Relaxed structures from a DFT study of S on C's site next to interstitial C in C (Fd-3m)

They can include metastable forms, forms that only their symmetry keeps from distorting, and reference structures, such as a clean host or a free molecule. Many lattices were held, and may come from another functional. Learned potentials proposed many of the starting structures, and made any amorphous part.

A supercell with the defect (216 C and 1 S atoms, charge +2), relaxed in r2SCAN:
217
Lattice="0 0 10.6793 0 -10.6793 0 10.6793 0 0" pbc="T T T"
C 0.434 -10.227 0.435
C 4.008 -10.226 0.433
C 7.565 -10.236 0.442
C 2.22 -8.473 0.433
C 5.799 -8.469 0.438
C 9.343 -8.456 0.442
C 4.044 -6.756 0.371
C 0.435 -6.677 0.444
C 7.579 -6.68 0.439
C 5.817 -4.899 0.44
C 9.343 -4.892 0.441
C 2.14 -4.784 0.365
C 0.412 -3.083 0.436
C 7.57 -3.112 0.442
C 2.215 -1.292 0.415
C 5.79 -1.329 0.445
C 9.332 -1.325 0.439
C 3.999 -3.107 0.464
C 10.218 -9.353 1.331
C 3.115 -9.349 1.328
C 6.686 -9.349 1.333
C 1.299 -7.617 1.324
C 4.92 -7.596 1.337
C 8.461 -7.57 1.333
C 6.705 -5.8 1.335
C 10.229 -5.784 1.335
C 8.458 -4.002 1.334
C 1.292 -3.938 1.338
C 6.691 -2.211 1.335
C 10.21 -2.201 1.332
C 3.116 -2.134 1.298
C 1.319 -0.419 1.326
C 4.905 -0.421 1.324
C 8.45 -0.44 1.333
S 3.087 -5.725 1.432
C 4.971 -3.992 1.356
C 2.218 -10.224 2.222
C 5.796 -10.228 2.223
C 9.329 -10.23 2.225
C 0.415 -8.482 2.227
C 4.01 -8.475 2.225
C 7.585 -8.473 2.226
C 5.864 -6.739 2.232
C 9.341 -6.681 2.227
C 0.431 -4.898 2.237
C 7.579 -4.896 2.227
C 5.82 -3.087 2.238
C 9.34 -3.108 2.223
C 2.12 -2.891 2.186
C 0.396 -1.278 2.221
C 4.017 -1.282 2.211
C 7.572 -1.327 2.225
C 2.109 -6.823 2.311
C 4.354 -5.029 2.279
C 3.038 -4.739 2.85
C 1.324 -9.351 3.121
C 4.905 -9.35 3.12
C 8.453 -9.354 3.117
C 3.12 -7.621 3.147
C 6.718 -7.604 3.119
C 10.204 -7.592 3.122
C 8.461 -5.787 3.12
C 6.698 -4.001 3.126
C 10.228 -4 3.118
C 3.052 -3.452 3.066
C 4.932 -2.153 3.1
C 8.456 -2.221 3.118
C 1.259 -2.111 3.12
C 3.112 -0.417 3.117
C 6.687 -0.433 3.115
C 10.207 -0.419 3.117
C 1.239 -5.886 3.16
C 5.058 -5.892 3.17
C 0.43 -10.226 4.012
C 4.009 -10.227 4.012
C 7.57 -10.237 4.008
C 2.219 -8.483 4.031
C 5.803 -8.473 4.012
C 9.33 -8.469 4.011
C 0.385 -6.727 4.035
C 4.041 -6.725 4.03
C 7.58 -6.683 4.013
C 2.192 -5.093 4.033
C 5.834 -4.908 4.031
C 9.344 -4.895 4.011
C 0.442 -3.101 3.991
C 7.575 -3.112 4.011
C 4.017 -2.978 4.014
C 2.203 -1.279 4.017
C 5.804 -1.307 4.009
C 9.34 -1.331 4.007
C 3.116 -9.353 4.913
C 6.683 -9.352 4.902
C 10.224 -9.346 4.903
C 1.322 -7.59 4.915
C 4.914 -7.595 4.913
C 8.456 -7.57 4.904
C 3.127 -5.854 4.93
C 6.701 -5.788 4.92
C 10.219 -5.794 4.907
C 1.355 -4.007 4.865
C 4.877 -4.008 4.867
C 8.459 -4.004 4.902
C 3.105 -2.154 4.925
C 6.677 -2.222 4.894
C 10.233 -2.222 4.898
C 1.322 -0.42 4.908
C 4.901 -0.432 4.902
C 8.453 -0.448 4.899
C 2.221 -10.228 5.8
C 5.791 -10.234 5.792
C 9.341 -10.238 5.789
C 0.436 -8.465 5.799
C 4.012 -8.469 5.8
C 7.567 -8.458 5.791
C 2.226 -6.711 5.81
C 5.795 -6.681 5.794
C 9.339 -6.678 5.798
C 0.452 -4.901 5.775
C 3.998 -4.9 5.774
C 7.576 -4.896 5.797
C 2.236 -3.111 5.772
C 5.776 -3.112 5.773
C 9.347 -3.114 5.786
C 0.442 -1.331 5.786
C 4.006 -1.306 5.802
C 7.564 -1.336 5.788
C 4.9 -9.351 6.684
C 1.33 -9.345 6.686
C 8.454 -9.347 6.679
C 3.117 -7.581 6.69
C 6.68 -7.568 6.681
C 10.231 -7.566 6.682
C 1.339 -5.789 6.674
C 4.898 -5.786 6.671
C 8.457 -5.785 6.684
C 3.117 -4.004 6.666
C 6.671 -4.005 6.67
C 10.24 -4.004 6.668
C 1.333 -2.224 6.667
C 4.892 -2.221 6.673
C 8.454 -2.225 6.675
C 3.113 -0.433 6.686
C 6.676 -0.447 6.678
C 10.23 -0.445 6.677
C 0.441 -10.235 7.566
C 4.006 -10.236 7.57
C 7.565 -10.236 7.566
C 2.225 -8.46 7.571
C 5.789 -8.457 7.567
C 9.343 -8.456 7.567
C 0.443 -6.674 7.564
C 4.007 -6.676 7.564
C 7.568 -6.676 7.568
C 2.225 -4.892 7.558
C 5.785 -4.894 7.561
C 9.348 -4.895 7.561
C 0.445 -3.113 7.557
C 4.005 -3.113 7.559
C 7.561 -3.114 7.561
C 2.225 -1.332 7.56
C 5.786 -1.337 7.564
C 9.342 -1.335 7.563
C 3.114 -9.35 8.448
C 4.898 -7.566 8.45
C 3.116 -5.782 8.449
C 6.679 -5.784 8.45
C 10.231 -5.783 8.448
C 1.333 -3.999 8.445
C 8.455 -4.003 8.447
C 3.114 -2.216 8.445
C 10.231 -2.223 8.448
C 1.33 -0.444 8.449
C 6.677 -9.346 8.455
C 10.231 -9.344 8.454
C 1.332 -7.563 8.452
C 8.455 -7.566 8.456
C 4.896 -4.002 8.451
C 6.674 -2.225 8.454
C 4.897 -0.448 8.455
C 8.453 -0.445 8.453
C 2.223 -10.231 9.332
C 5.788 -10.238 9.341
C 9.341 -10.233 9.342
C 0.443 -8.453 9.341
C 4.007 -8.469 9.326
C 7.567 -8.456 9.343
C 2.225 -6.673 9.335
C 5.795 -6.676 9.335
C 9.345 -6.674 9.341
C 0.431 -4.886 9.33
C 4.005 -4.89 9.338
C 7.571 -4.895 9.338
C 2.221 -3.092 9.327
C 5.786 -3.117 9.345
C 9.338 -3.111 9.336
C 0.437 -1.328 9.336
C 4.005 -1.334 9.343
C 7.563 -1.335 9.341
C 1.328 -9.348 10.223
C 4.899 -9.347 10.225
C 8.453 -9.345 10.232
C 3.11 -7.595 10.204
C 6.682 -7.566 10.232
C 10.231 -7.566 10.229
C 1.311 -5.781 10.213
C 4.908 -5.784 10.22
C 8.46 -5.786 10.229
C 3.115 -3.969 10.21
C 6.688 -4.006 10.227
C 10.222 -3.996 10.227
C 1.326 -2.206 10.224
C 4.899 -2.224 10.241
C 8.451 -2.221 10.229
C 3.114 -0.427 10.217
C 6.676 -0.445 10.231
C 10.227 -0.441 10.228
